{"formula": "3C-SiC", "sg": "F-43m", "case": "(110) surface, 9.3 Å film, hydrogen-capped", "xc": "SevenNet-l3i5 (machine-learned potential)", "γ (relative to bulk and molecular H₂) [J/m2]": -0.167}
{"formula": "diamond cubic Si", "sg": "Fd-3m", "case": "(110) surface, 11.6 Å film, hydrogen-capped", "xc": "MACE-MPA-0 (machine-learned potential)", "γ (relative to bulk and molecular H₂) [J/m2]": 0.021}
{"formula": "orthorhombic Ge₃Si₂Sn", "sg": "Imm2, No. 44", "case": "(010) surface, slab thickness 18.2 Å, H-passivated", "xc": "DFT (LDA)", "remark": "doubtful: it includes the strain energy of another functional's geometry", "γ (relative to bulk and molecular H₂) [J/m2]": 0.093}
{"formula": "germanium (Ge)", "case": "(111) surface, slab thickness 10.0 Å, H-passivated", "xc": "DFT-PBE", "γ (relative to bulk and molecular H₂) [J/m2]": 0.274}
{"formula": "trigonal ordered Sn₀.₂₅Si₀.₂₅Ge₀.₅", "sg": "P3m1, No. 156", "case": "(112̄0) surface, slab thickness 4.1 Å, H-passivated", "xc": "DFT-PBE", "remark": "doubtful: it includes the strain energy of another functional's geometry", "γ (relative to bulk and molecular H₂) [J/m2]": 0.292}
{"formula": "zinc-blende Si₀.₅Ge₀.₅", "case": "(110) surface, slab thickness 9.9 Å, H-passivated", "xc": "DFT-PBEsol", "remark": "doubtful: it includes the strain energy of another functional's geometry", "γ (relative to bulk and molecular H₂) [J/m2]": 0.253}
{"formula": "orthorhombic ordered Sn₀.₂₅Si₀.₇₅", "sg": "Fmm2, No. 42", "case": "(010) surface, slab thickness 14.4 Å, H-passivated", "xc": "DFT-PBE", "remark": "doubtful: it includes the strain energy of another functional's geometry", "γ (relative to bulk and molecular H₂) [J/m2]": 0.281}
{"formula": "orthorhombic Si₅Sn", "sg": "Imm2, No. 44", "case": "(010) surface, slab thickness 17.8 Å, H-passivated", "xc": "DFT-PBEsol", "γ (relative to bulk and molecular H₂) [J/m2]": 0.187}
{"formula": "SiSn", "sg": "Imm2", "case": "(010) surface, 11.1 Å film, hydrogen-capped", "xc": "DFT-r2SCAN", "γ (relative to bulk and molecular H₂) [J/m2]": 0.228}
{"formula": "orthorhombic GeSi₃Sn₂", "sg": "Imm2, No. 44", "case": "(100) surface, slab thickness 4.1 Å, H-passivated", "xc": "DFT-PBEsol", "γ (relative to bulk and molecular H₂) [J/m2]": 0.236}
{"formula": "rhombohedral ordered Ge₀.₂₅Si₀.₇₅", "sg": "R3m, No. 160", "case": "(112̄0) surface, slab thickness 7.8 Å, H-passivated", "xc": "PET-MAD-S 1.6 (machine-learned potential)", "γ (relative to bulk and molecular H₂) [J/m2]": 0.277}
{"formula": "monoclinic Ge₃SiSn₂", "sg": "Cm, No. 8", "case": "(010) surface, slab thickness 6.3 Å, H-passivated", "xc": "DFT-PBEsol", "γ (relative to bulk and molecular H₂) [J/m2]": 0.358}